Simulation summary

Q: What does r2SCAN meta-GGA give for HoCuGe in P6_3/mmc?
A: The reflectivity at 450 nm is 37 %, the reflectivity at 550 nm is 52 %, the reflectivity at 633 nm is 62 % and the reflectivity at 650 nm is 61 %.

Q: What does HSE06 hybrid DFT give for CsNaRuF6 in P312?
A: The calculated minimum direct energy gap is 2.53 eV.

Task: estimate the r2SCAN+rVV10 result for C13H13NO3 in P-1.
Answer: V_zz(N) -5.58 ×10²¹ V/m², (V_xx − V_yy)/V_zz at the N site 0.06, size of the N NMR quadrupolar coupling C_Q 2.76 MHz and position of the highest-frequency peak in the nitrogen NQR spectrum 2.11 MHz

Task: estimate the r2SCAN+rVV10 result for C13H5Cl4N2S in P-1.
Answer: mean C Bader volume 9.2 Å^3, mean H Bader volume 6.8 Å^3, mean N Bader volume 15.2 Å^3, mean S Bader volume 22.9 Å^3 and mean Cl Bader volume 28.7 Å^3

Task: estimate the r2SCAN meta-GGA result for TmZrSb in I4/mmm.
Answer: bulk modulus 83 GPa

Q: What does r2SCAN+SOC give for MnCo2As in Fm-3m?
A: The spin magnetization μ₀M is 1.48 T.

Q: What does r2SCAN+rVV10 give for BiScTe3 in R3m?
A: The hole eff. mass (ab plane) is 0.60 m₀ and the effective mass of holes in the c direction is 0.36 m₀.

Q: What does r2SCAN meta-GGA give for Sr2GaGe3 in Cm?
A: The reflectivity at 450 nm is 46 %, the reflectivity at 550 nm is 42 %, the reflectivity at 633 nm is 39 % and the reflectivity at 650 nm is 38 %.

Q: What does r2SCAN+rVV10 give for CdSb6S8I4 in P-1?
A: The elastic constant C11 is 32.7 GPa, the elastic constant C12 is 11.3 GPa, the elastic constant C13 is 15.8 GPa, the elastic constant C22 is 45.5 GPa, the elastic constant C23 is 8.7 GPa and the elastic constant C33 is 41.7 GPa.

Q: What does r2SCAN meta-GGA give for Na2BaMg(PO4)2 in P-3?
A: The V_zz(Na) is 0.57 ×10²¹ V/m², the (V_xx − V_yy)/V_zz at the Na site is 0.00, the size of the Na NMR quadrupolar coupling C_Q is 1.43 MHz, the position of the highest-frequency peak in the sodium NQR spectrum is 0.714 MHz, the V_zz(Ba) is -10.3 ×10²¹ V/m² and the (V_xx − V_yy)/V_zz at the Ba site is 0.00.

Q: What does r2SCAN+U+rVV10 give for KPbMnBr6 in P-31c?
A: The effective density of states at the valence band edge at 300 K is 8e+20 per cm³, the E(VB) − E(VB−1) in the spin channel of the valence-band maximum is 0.00 eV and the energy offset to the valence-band maximum of the other spin channel is 0.21 eV.

Task: estimate the r2SCAN+U result for beta-Co2As2O7 in C2/m.
Answer: mean combined spin moment of each Co atom and the polarization it induces 3 μ_B

Task: estimate the r2SCAN meta-GGA result for Ca2GaSn2 in P4/mbm.
Answer: ε_2^inter(3 eV) 12 and ε_2^inter(5 eV) 6.1

Task: estimate the r2SCAN meta-GGA result for SrPdCuZn in R3m.
Answer: hyperbolic spectral bandwidth Δ(ħω) 0.00 eV and absorptive part ε_2 of the interband dielectric function averaged from 800 to 2500 nm 27

Q: What does r2SCAN meta-GGA give for Ag2MgSiS4 in I-42m?
A: The G-modulus is 17.9 GPa, the elastic modulus (E) is 49.2 GPa, the Poisson's ratio is 0.37, the mass density is 3.80 g/cm³, the B is 63.9 GPa and the elastic anisotropy index Aᵁ is 0.43.

Task: estimate the r2SCAN+rVV10 result for Np2Cl8F in P-1.
Answer: number of 6d electrons per neptunium atom in filled states 1.6, centre of gravity of the occupied Np 6d states with respect to the top of the valence band -3.32 eV, number of 5f electrons per neptunium atom in filled states 3.8, centre of gravity of the occupied Np 5f states with respect to the top of the valence band -1.26 eV, number of 3p electrons per chlorine atom in filled states 5.2 and centre of gravity of the occupied Cl 3p states with respect to the top of the valence band -2.34 eV